First-principles data

Crystal & Space group & System & Theory & Remark & Result \\
\hline
am-HfO2 with 6.7 F per nm² of surface & - & reaction Hf* + F* + SiBr4(g) → HfBr* + SiFBr3(g) at a top Hf atom (originally bonded to 5 F and 1 O), 1.19 nm² surface cell & HSE06-D3(BJ)//r²SCAN+rVV10 & not checked against measurements; one patch of a glass that a learned potential made; the surface is metastable, as it has a lower form & energy of reaction for ligand uptake -0.46 eV \\
gas-phase reaction GeCl2(NH2Me) → GeCl2 + MeNH2 & - & - & a collision-limit estimate on ωB97M(2)//PBE0-D3(BJ) & not checked against measurements & upper bound on log10(k∞/s⁻¹) at 200 °C 6.4; upper bound on log10(k∞/s⁻¹) at 300 °C 8.4; upper bound on log10(k∞/s⁻¹) at 400 °C 9.8 \\
an extra Cl atom in amorphous Ta4N5 & - & in one cell, at the highest saddle of the easiest endless path, with nearby atoms Ta 2.47, N 2.53, N 2.55, Ta 2.55, N 2.58, Ta 2.60, Ta 2.78, N 2.81, Ta 2.81, Ta 2.96 Å away, without zero-point energy & r²SCAN & not checked against measurements; a most stable site has a host atom moved to another place, and a lower one may have been missed; an unconverged hop may be higher; for H in metallic glasses such barriers are mostly above the measured ones; a learned potential made the glass & E_a for diffusion 3.43 eV \\
dissociation of adsorbed N2O into adsorbed N2 and O on Rh(111) & - & - & rev-vdW-DF2 & not checked against measurements & reaction energy at infinite separation of the adsorbed species -2.52 eV \\
gas-phase addition Mo((CH3)3CN)2(N(CH3)2)2 + H2 → MoH((CH3)3CNH)((CH3)3CN)(N(CH3)2)2 & - & - & PBE0-D3(BJ)//ωB97X-D3(BJ) & not checked against measurements & 298 K reaction enthalpy 25.8 kJ/mol \\
reaction MoH2Cp2(g) + 5 HCHO(g) → Mo(s) + 5 C2H2(g) + 5 CO(g) + 6 H2(g) & - & - & r²SCAN+rVV10//rev-vdW-DF2 & this method missed its lab check, putting depositions too far uphill & ΔE_el for the reaction 13.68 eV; Gibbs free energy of reaction at 200 °C and 1 bar partial pressure of each gas 5.41 eV; Gibbs free energy of reaction at 300 °C and 1 bar partial pressure of each gas 3.96 eV; Gibbs free energy of reaction at 400 °C and 1 bar partial pressure of each gas 2.50 eV \\
dimerized Si(100)-(2×1) surface saturated with one H atom per dimer atom & - & tricarbonyl(cycloheptatriene)molybdenum adsorbed, 1.18 nm² supercell & r²SCAN+rVV10 & - & minimum interatomic distance between O of the adsorbed molecule and Si of the substrate surface 3.36 Å \\
bare Cu(111) & - & reaction [C6H5N]H* + Hf(NO3)4 → [C6H5N]Hf(NO3)3* + HNO3 at a full inhibitor layer of aniline (bound by aniline → C6H6N* + ½ H2; 5.4 per nm²), 1.48 nm² cell, gas at 10 Pa & transition-state theory on r²SCAN+rVV10 & not checked against measurements; a lower path may exist; from a constrained structure, not a true saddle; with estimated vibrations & log10 of the prefactor of the reaction from the adsorbed state in s⁻¹ at 250 °C 13.0; lg(k/s⁻¹) for the reaction starting from the adsorbed state, 250 °C -60.7 \\
Si2 Zr1(0 2 1) slab & Cmcm & outer planes as cut: Si/Si/Si/Zr at depths of 0.0/0.9/1.3/2.0 Å, axes: 3.7 × 14.8 × 3.7 Å & RPBE//rev-vdW-DF2 & not checked against measurements; the surface reconstructs far from this termination & surface formation energy (at mid-range chemical potentials) 1.45 J m-2 \\
SiH2Cl2 on clean W(110) & - & associative (non-dissociative) adsorption at 0.88 nm⁻² & r²SCAN+rVV10 & at best metastable, as a reacted form is lower in r2SCAN+rVV10 & Q_Bader(adsorbate), net -0.87 e; ΔΦ 0.06 eV \\
In-Ga-Zn oxide (amorphous, 10:1:1 metal atomic ratio) & - & O atom (neighbours In at 2.09 Å (which has 5 O), In at 2.10 Å (5 O), In at 2.21 Å (6 O); 2.7 Å from the defect) at an O vacancy holding one H (charge +1; as H on metal; the missing O was bonded to 3 In and 1 Zn; nearest metals In at 2.1 Å, In at 2.2 Å, Zn at 2.4 Å, In at 2.8 Å and In at 3.4 Å) & r²SCAN ΔSCF & not checked against measurements; a learned potential made the glass; without the cell's charged background, about 0.2 eV higher per unit of positive charge & O 1s BE shift vs. mean O BE of the defect-free film -0.20 eV \\
gaseous Ru(acac)(cod)⁻ & - & singlet, anion of: (acetylacetonato)(1,5-cyclooctadiene)ruthenium & ωB97X-D3(BJ) & - & net Hirshfeld charge on the Ru atom 0.30 e; Hirshfeld charge on the acac ligand -0.45 e; Hirshfeld charge on the 1,5-cyclooctadiene ligand -0.85 e \\
gaseous HCOF⁻ & - & doublet, anion of: formyl fluoride & ωB97X-D3(BJ) & the ion is at best metastable & zero point energy (ZPE) 0.474 eV \\
formation of Ni(CH2CHCH2)* and CH3CHCH2* from Ni(CH2CHCH2)2* and H* on Ni-terminated δ-Ni2Si(100), axes chosen so that b < a < c & - & - & optB88-vdW//rev-vdW-DF2 & this method puts whole depositions too far uphill & reaction energy at infinite separation of the adsorbed species -0.84 eV \\
gas-phase abstraction Ru(PhEt)(chd) + CH3 → Ru(cyclo[CH2CHCHCHCHCH])(PhEt) + CH4 & - & PhEt: ethylbenzene, chd: 1,3-cyclohexadiene & ωB97M-V//ωB97X-D3(BJ) & this method missed its lab check on transition metals' reaction enthalpies & 298 K reaction enthalpy -84.0 kJ/mol; molar Gibbs energy change on reaction at 100 °C and a pressure of 1 bar -85.2 kJ/mol; molar Gibbs energy change on reaction at 200 °C and a pressure of 1 bar -85.4 kJ/mol; molar Gibbs energy change on reaction at 300 °C and a pressure of 1 bar -85.4 kJ/mol; molar Gibbs energy change on reaction at 400 °C and a pressure of 1 bar -85.4 kJ/mol \\
bare α-Al2O3(0001) & - & C atom (bonded to N and 3 C; one of 2 alike) of intact adsorbed SiH2(NHtBu)2, coverage 0.73 per nm² & PBEsol ΔSCF on r²SCAN+rVV10 geometries & not checked against measurements; partly dissociated, with a bond stretched by over 18%; a bond of the surface opens & core-level C 1s binding-energy shift (relative to C bonded to N and 3 C in gaseous SiH2(NHtBu)2) -0.28 eV \\
a-SiOₓ (x = 1.5, Si44O66 model) & - & reaction Si-O + H2O → Si-OH + H-O of one molecule with one Si-O bond, in the final state of the reaction at Si in 4-fold O coordination, cleaving a typical 1.63 Å bond to O that linked 2 Si at an angle of 156° & r²SCAN+rVV10 & the glass is a bond-switching model & Si(attacked)–O(leaving) distance 3.10 Å; Si(attacked)–O(molecule) distance 1.63 Å; O(molecule)–H(transferred) distance 2.22 Å; d(O_leaving–H_transferred) 0.97 Å \\
GaMe3 adsorbed on Ru(0001), with a quarter layer of O in hcp hollows (2×2) & - & associative (non-dissociative) adsorption at 0.99 nm⁻² & rev-vdW-DF2 & at best metastable, as a reacted form is lower in r2SCAN+rVV10 & shortest bond length between an H atom of the adsorbate and an Ru atom of the surface 2.00 Å \\
amorphous TiO2 with 4.1 OH per nm² & - & tricarbonyl(trimethylenemethane)ruthenium adsorbed on a full inhibitor layer of pyridine (bound by pyridine + H* → C5H6N*; 1.4 per nm²), 1.46 nm² cell & transition-state theory on rev-vdW-DF2//r²SCAN+rVV10 & not checked against measurements; one patch of a glass that a learned potential made; the reference layer relaxed to a lower form; with estimated vibrations & Arrhenius activation energy E_a,des for desorption of the intact molecule, T = 250 °C 0.49 eV; log10[k_des,mol (s⁻¹)] at 150 °C 11.7; log10[k_des,mol (s⁻¹)] at 250 °C 12.8 \\
reaction Nb(CH3NCH2)(N(CH3)2)* → Nb(N(CH3)2)* + CH3NCH2* on Si-terminated NbSi2(10-12) & - & - & r²SCAN+rVV10//rev-vdW-DF2 & this method puts whole depositions too far uphill & reaction energy at infinite separation of the adsorbed species 0.20 eV \\
pre-reactive complex of the abstraction SiH3N(CH3)2 + Cl → SiH3N(CH2)(CH3) + HCl in the gas phase & - & spin-1/2 state & ωB97X-D3(BJ) & - & total spin population on the atoms of the first reactant 0.48 \\
Si nitride Si-N bond cleavage by H2F3⁻ (Si(NH2)2F-NHSiH3 cluster, aqueous phase) & - & with 3 extra explicit water molecules and 1 M etchant, via an associative route & PBE0-D3(BJ)/SMD//B3LYP-D4 & this method missed its lab check & relative Gibbs energy of the post-reaction complex (25 °C, separated reactants as zero) -67.6 kJ/mol \\
ligand-exchange equilibrium [Fe(H2O)6]³⁺ + S2O3²⁻ ⇄ [Fe(S2O3)(H2O)5]⁺ + H2O in aqueous medium & - & ligand, in any protonation state: thiosulfate & r²SCAN-D4/SMD//B3LYP-D4 with no outer waters & the same calculation in ωB97M-V/SMD missed its lab check; the method's mean absolute error on like measurements is 8.8 log units & log K for binding at 25 °C 24.6 \\
4H-SiC & P63mc & Ir on Si's site, on the hexagonal site of Si, net spin 0 μB at charge +1 and 1 μB at charge 0 & HISS & such values missed their lab check & vertical emission energy for radiative electron capture at charge state +1 1.33 eV; vertical absorption energy for exciting an electron from the defect at charge 0 to the conduction band 2.01 eV; vertical optical emission energy, defect to valence band, charge 0 before capture 1.67 eV; vertical hole photoionization energy of the defect in charge state +1 2.35 eV \\